DFT results

At the DFT (r2SCAN) level, Os₄ScHo (10-13) [P6₃mc, no. 186] shows a surface energy of 2.43 J/m2.
At the DFT (r2SCAN) level, Sn₂HfO₆ (101) [Pmmm, no. 47] shows a surface energy of 1.78 J/m2.
At the DFT (r2SCAN) level, Ca₄SiTe₂ (021) [Cc, no. 9] shows a surface energy of 0.58 J/m2.
At the r2SCAN+rVV10 level, the (100) surface of KSc3O5 [Pnma] shows a surface energy of 0.95 J/m2.
At the r2SCAN+rVV10 level, the (10-3) surface of RhAs11S12Br12 [P1] shows a surface energy of 0.25 J/m2.
At the DFT (r2SCAN) level, the (120) surface of BeRh2O4 [Pnma] shows a surface energy of 2.29 J/m2.
At the r2SCAN+rVV10 level, AlBeCdAgS₄ (100) [I-4, no. 82] shows a surface energy of 0.91 J/m2.
According to DFT (r2SCAN), the (10-11) surface of W35C37 [P3m1] has a surface energy of 3.67 J/m2.
According to r2SCAN+rVV10, the (152) surface of CsAgZrS3 [Cmcm] has a surface energy of 0.51 J/m2.
At the DFT (r2SCAN) level, Zn₆Cu₂Ni₅ (110) [I-43m, no. 217] (nonmagnetic calculation) shows a surface energy of 1.55 J/m2.
According to DFT (PBEsol), W₄Y₅LaSb₂O₂₄ (110) [P2, no. 3] has a surface energy of 0.84 J/m2.
According to DFT (r2SCAN), the (401) surface of Ba4Cu5Ag [C2/m] has a surface energy of 0.37 J/m2.
According to DFT (r2SCAN), Tc₂P (013) [Pnma, no. 62] has a surface energy of 2.12 J/m2.
At the DFT (r2SCAN) level, MoWZr₄C₂N₂ (001) [Pmma, no. 51] shows a surface energy of 1.33 J/m2.
According to DFT-LDA, NbLa₇ (211) [Fm-3m, no. 225] has a surface energy of 0.81 J/m2.
At the DFT (r2SCAN) level, Co₈Ta₅Ti₃Li₃Si₈ (0001) [R3m, no. 160] (nonmagnetic calculation) (remark: may be polar) shows a surface energy of 2.00 J/m2.
According to DFT (r2SCAN), the (211) surface of CaCd3S4 [Pm-3m] has a surface energy of 0.65 J/m2.
At the r2SCAN+rVV10 level, Mo₂MgO₆ (110) [P4₂/mnm, no. 136] shows a surface energy of 0.81 J/m2.
According to DFT (r2SCAN), the (001) surface of TlBa15W7TcO40 [Cm] (remark: may be polar) has a surface energy of 0.47 J/m2.
At the r2SCAN+rVV10 level, Zn₈Cd₇GdAsTe₇Se₈ (01-18) [R3m, no. 160] shows a surface energy of 0.50 J/m2.
At the DFT (r2SCAN) level, BeAg₂SiSe₄ (121) [I-4, no. 82] shows a surface energy of 0.41 J/m2.
According to DFT (r2SCAN), Ti₃Al₃La₅O₁₈ (10-10) [P3, no. 143] has a surface energy of 1.38 J/m2.
At the DFT (r2SCAN) level, NiCoSi₂ (111) [Pmn2₁, no. 31] shows a surface energy of 2.12 J/m2.
At the DFT (r2SCAN) level, Cu₅Ba₂Si₂ (10-1) [C2/m, no. 12] shows a surface energy of 0.67 J/m2.